Simulation summary

## a free-standing (112) film of 8 cation layers cut from tetragonal (P42/nmc) ZrO2, indexed on a 3.6 × 3.6 × 5.2 Å cell, with 1 HF taken up on each face per 37 Å² cell
LDA on r2SCAN+rVV10 geometries results
remark: not checked against measurements; the bare film is only metastable; it may have no barrier to the lower form; only metastable
energy change from the bare film (per HF taken up, negative if favorable): -2.919 eV

## the aqueous reaction H2O2 + GeH(OH)(SiH3)2 → H2O + GeH(OOH)(SiH3)2, undissociated molecules at 1 mol/L in pure water, no explicit solvent
LC-ωPBE-D3(BJ)/SMD//B3LYP-D4 results
remark: checked against only a few measurements
Gibbs energy of reaction at 25 °C: 6.9 kJ/mol